crystal; theory; remark; result
pseudomorphic Os on bare cubic TaN(100); RPBE; "the same calculation in r2SCAN+rVV10 missed its lab check on wetting; depends on the slab's thickness, as the crystal is unstable; includes a change of the substrate itself; a form with a torn or sheared substrate is lower; a soft, vacancy-free slab, unlike the real crystal; the slab's layers can slide, which moves energies by 0.2 eV"; energy per atom to add monolayer 2 from the unstrained bulk metal 0.47 eV
pseudomorphic copper on nickel (111); GGA-PBEsol; "the same calculation in r2SCAN+rVV10 missed its lab check on wetting; the program warned about an electronic state"; "energy per atom to add monolayer 2 from the unstrained bulk metal -0.01 eV; energy per atom to add monolayer 3 from the unstrained bulk metal 0.02 eV"
pseudomorphic osmium on nickel (111); RPBE; the same calculation in r2SCAN+rVV10 missed its lab check on wetting; "energy per atom to add monolayer 2 from the unstrained bulk metal 0.87 eV; energy per atom to add monolayer 3 from the unstrained bulk metal 0.94 eV; energy per atom to bury the first monolayer under the substrate's top layer 0.00 eV"
pseudomorphic rhodium on molybdenum (100); rev-vdW-DF2; "the same calculation in r2SCAN+rVV10 missed its lab check on wetting; a stack has a lower form in a 2×2 cell"; "energy per atom to add monolayer 2 from the unstrained bulk metal 0.39 eV; energy per atom to add monolayer 3 from the unstrained bulk metal 0.32 eV"
pseudomorphic rhodium on nickel (110); GGA-PBEsol; the same calculation in r2SCAN+rVV10 missed its lab check on wetting; "energy per atom to add monolayer 2 from the unstrained bulk metal 0.36 eV; energy per atom to add monolayer 3 from the unstrained bulk metal 0.35 eV; energy per atom to bury the first monolayer under the substrate's top layer -0.06 eV"
pseudomorphic molybdenum on iron (100); GGA-PBEsol; "the same calculation in r2SCAN+rVV10 missed its lab check on wetting; a layer relaxed to another structure in this method"; "energy per atom to add monolayer 2 from the unstrained bulk metal 0.38 eV; energy per atom to add monolayer 3 from the unstrained bulk metal 0.43 eV"
pseudomorphic Co on Ag(110); GGA-PBEsol; "the same calculation in r2SCAN+rVV10 missed its lab check on wetting; two layers have merged into one denser, buckled layer"; "energy per atom to add monolayer 2 from the unstrained bulk metal 0.55 eV; energy per atom to add monolayer 3 from the unstrained bulk metal -0.10 eV"
pseudomorphic Ru on Co(0001); r2SCAN+rVV10; "this method missed its lab check on wetting; the program warned about an electronic state"; "energy per atom to add monolayer 2 from the unstrained bulk metal 0.66 eV; energy per atom to add monolayer 3 from the unstrained bulk metal 0.68 eV"
pseudomorphic rhodium on vanadium (110); r2SCAN+rVV10; "this method missed its lab check on wetting; the slab's magnetism may be an artefact"; "energy per atom to add monolayer 2 from the unstrained bulk metal 0.49 eV; energy per atom to add monolayer 3 from the unstrained bulk metal 0.21 eV; energy per atom to bury the first monolayer under the substrate's top layer 0.47 eV"
pseudomorphic Fe on Ru(0001); GGA-PBEsol; "the same calculation in r2SCAN+rVV10 missed its lab check on wetting; a layer relaxed to another structure in this method"; "energy per atom to add monolayer 2 from the unstrained bulk metal 0.08 eV; energy per atom to add monolayer 3 from the unstrained bulk metal 0.27 eV"
pseudomorphic iridium on copper (111); rev-vdW-DF2; "the same calculation in r2SCAN+rVV10 missed its lab check on wetting; a stack has a lower form in a 2×2 cell"; "energy per atom to add monolayer 2 from the unstrained bulk metal 0.59 eV; energy per atom to add monolayer 3 from the unstrained bulk metal 0.37 eV"
pseudomorphic Fe on Pd(111); GGA-PBEsol; "the same calculation in r2SCAN+rVV10 missed its lab check on wetting; a layer relaxed to another structure in this method"; "energy per atom to add monolayer 2 from the unstrained bulk metal 0.18 eV; energy per atom to add monolayer 3 from the unstrained bulk metal 0.31 eV"